Calculated properties

[r2SCAN+U] MnCr2TeO8 (Cmmm), temperature: 600 K: lattice thermal conductivity κL = 16 W m-1 K-1, κ_lat without phonon-isotope scattering = 16 W m-1 K-1, lattice thermal conductivity at a grain size of 100 nm = 11 W m-1 K-1, lattice heat diffusivity = 4.2 mm²/s, volumetric heat capacity at constant volume = 3.70 MJ/(m³ K), heat-capacity-weighted anharmonic linewidth-to-frequency ratio in percent = 1.5
[r²SCAN] YOS (Cmce), temperature: 300 K: lattice contribution to the thermal conductivity parallel to a = 3.8 W m-1 K-1, b-direction phonon thermal conductivity kph = 8.2 W m-1 K-1, lattice thermal conductivity along the c axis = 7.7 W m-1 K-1
[r2SCAN+rVV10] Ba2SrBi2 (P-3m1), temperature: 600 K: lattice thermal conductivity κL = 0.48 W m-1 K-1, κ_lat without phonon-isotope scattering = 0.48 W m-1 K-1, lattice thermal conductivity at a grain size of 100 nm = 0.40 W m-1 K-1, lattice heat diffusivity = 0.52 mm²/s, volumetric heat capacity at constant volume = 0.93 MJ/(m³ K), heat-capacity-weighted anharmonic linewidth-to-frequency ratio in percent = 7.3
[r2SCAN+U] SrMn(BO3)2 (R-3), at 600 K: lattice thermal conductivity κL = 4.6 W m-1 K-1, κ_lat without phonon-isotope scattering = 4.6 W m-1 K-1, lattice thermal conductivity at a grain size of 100 nm = 3.6 W m-1 K-1, lattice heat diffusivity = 1.4 mm²/s, volumetric heat capacity at constant volume = 3.23 MJ/(m³ K), heat-capacity-weighted anharmonic linewidth-to-frequency ratio in percent = 2.6